Calculations on Mo(111) with adsorbed BH$_{2}$OC(CH$_{3}$)(CHC(CH$_{3}$)(O)) with rev-vdW-DF2 (remark: this method missed its lab check on binding energies) yield a free energy of adsorption with harmonic vibrational contributions at 200 °C and 10 Pa of -1.71 eV, a free energy of adsorption with harmonic vibrational contributions at 300 °C and 10 Pa of -1.41 eV and a free energy of adsorption with harmonic vibrational contributions at 400 °C and 10 Pa of -1.11 eV.